Simulation summary

At the r2SCAN meta-GGA level, CsLi$_2$F$_3$ in #139 shows a calculated band gap E$_g$ of 8.16 eV.

According to TM, BaZn$_2$Si$_2$ in #139 has a calculated band gap E$_g$ of 0.00 eV.